First-principles data

Formula; Symmetry; Functional; Result
PtCuAl3; P3m1; PET-MAD-S 1.6 (machine-learned potential); "shear modulus (Hill average) 81.09 GPa; Young's modulus (Hill average) 200.1 GPa; elastic constant C11 227.4 GPa; elastic constant C12 71.47 GPa; elastic constant C13 56.30 GPa; elastic constant C33 310.0 GPa"
In5GaP2As4; Pm; MACE-MPA-0 (machine-learned potential); "shear modulus (Hill average) 24.24 GPa; Young's modulus (Hill average) 63.68 GPa; Poisson's ratio (Hill average) 0.313; Vickers hardness (empirical estimate) 3.660 GPa; longitudinal speed of sound in a polycrystal 4.208 km/s; transverse speed of sound in a polycrystal 2.194 km/s"
Ti6MoWC2N2; C2; PET-MAD-S 1.6 (machine-learned potential); "shear modulus (Hill average) 108.1 GPa; Young's modulus (Hill average) 274.8 GPa; highest zone-centre vibration of the computed cell 713.3 cm⁻¹; energy of mixing from Ti3WCN and Ti3MoCN in the Imm2 structure -2.919 meV/atom"
In2SbP; P3m1; DFT-PBE; "shear modulus (Hill average) 21.82 GPa; Young's modulus (Hill average) 56.29 GPa; elastic constant C11 74.27 GPa; elastic constant C12 33.28 GPa; elastic constant C13 23.55 GPa; elastic constant C33 92.90 GPa"
InGa2Al2P5; Pm; GFN1-xTB (tight binding); "shear modulus (Hill average) 32.64 GPa; Young's modulus (Hill average) 84.85 GPa; highest zone-centre vibration of the computed cell 393.7 cm⁻¹; energy of mixing from Ga3Al2P5 and In3Al2P5 in the Cm structure -58.53 meV/atom; Poisson's ratio (Hill average) 0.300; Vickers hardness (empirical estimate) 4.929 GPa"
Cd2HgSeTe2; P3m1; Stillinger-Weber (force field); "shear modulus (Hill average) 20.31 GPa; Young's modulus (Hill average) 53.08 GPa; elastic constant C11 75.09 GPa; elastic constant C12 32.02 GPa; elastic constant C13 29.87 GPa; elastic constant C33 78.26 GPa"
ScInN2; Pmm2; SevenNet-l3i5 (machine-learned potential); "shear modulus (Hill average) 92.24 GPa; Young's modulus (Hill average) 236.4 GPa; Poisson's ratio (Hill average) 0.282; longitudinal speed of sound in a polycrystal 6.933 km/s; transverse speed of sound in a polycrystal 3.822 km/s; elastic Debye temperature 548.7 K"
RbK2AuO; P4/mmm; DFT-PBEsol; "shear modulus (Hill average) 11.92 GPa; Young's modulus (Hill average) 29.98 GPa; highest zone-centre vibration of the computed cell 238.7 cm⁻¹; Poisson's ratio (Hill average) 0.258; longitudinal speed of sound in a polycrystal 2.931 km/s; transverse speed of sound in a polycrystal 1.674 km/s"
Ba2TiNbO6; Fm-3m; MACE-MPA-0 (machine-learned potential); "shear modulus (Hill average) 87.38 GPa; Young's modulus (Hill average) 220.9 GPa; highest zone-centre vibration of the computed cell 607.6 cm⁻¹; Poisson's ratio (Hill average) 0.264; longitudinal speed of sound in a polycrystal 6.656 km/s; transverse speed of sound in a polycrystal 3.767 km/s"
Sn3SiGe4; P-43m; DFT-r2SCAN; "shear modulus (Hill average) 40.87 GPa; Young's modulus (Hill average) 99.92 GPa; energy of mixing from SiGe and SnGe in the F-43m structure 33.01 meV/atom; Poisson's ratio (Hill average) 0.223; Vickers hardness (empirical estimate) 6.171 GPa; longitudinal speed of sound in a polycrystal 4.672 km/s"
Si2CO6; C2; DFT-PBEsol; "shear modulus (Hill average) 62.79 GPa; Young's modulus (Hill average) 149.7 GPa"
β-MgCl2; -; r2SCAN+D3(BJ); "shear modulus (Hill average) 14.80 GPa; Young's modulus (Hill average) 37.15 GPa; elastic constant C11 79.94 GPa; elastic constant C12 20.36 GPa; elastic constant C13 8.26 GPa; elastic constant C33 27.55 GPa"